H_i near the SiO2/Si0.75Ge0.25(110) interface, Si0.75Ge0.25 coherently strained to Si, depth 0.1 Å in Si0.75Ge0.25 (interface 2), 2-fold Si coordination for q = +1, 1-fold for q = -1 / TASK (remark: one site in one model; shallow levels aren't counted; its depth differs with its charge) / equilibrium charge state with E_F = E_VBM of Si0.75Ge0.25: 1 e / stable defect charge state at E_F = E_C of Si0.75Ge0.25: -1 e
Si vacancy near the interface of coherently strained Si0.75Ge0.25 on a Si(001) substrate, in the Si0.75Ge0.25, 0.7 Å away from interface 1, site bonded to 1 germanium and 3 silicon atoms / DFT-HSE06 (remark: one site in one model; shallow levels aren't counted) / equilibrium charge state with E_F = E_VBM of Si0.75Ge0.25: 0.00 e / stable defect charge state at E_F = E_C of Si0.75Ge0.25: -2 e